{"formula": "cubic SrBi3", "sg": "Pm-3m", "xc": "PET-MAD-S 1.6 (machine-learned potential)", "shear modulus (Hill average) [GPa]": 9.41, "Young's modulus (Hill average) [GPa]": 26.42, "elastic constant C11 [GPa]": 51.17, "elastic constant C12 [GPa]": 42.81, "elastic constant C44 [GPa]": 16.06, "Poisson's ratio (Hill average)": 0.403}
{"formula": "monoclinic W4Mo", "sg": "C2/m", "case": "+1.6% equibiaxial strain in (100)", "xc": "DFT-PBEsol", "lattice constant a [Å]": 12.82, "lattice constant b [Å]": 4.521, "lattice constant c [Å]": 2.780, "density [g/cm³]": 17.31, "mean distance to the nearest neighbour [Å]": 2.699, "shortest distance from Mo to its first shell of neighbours [Å]": 2.698}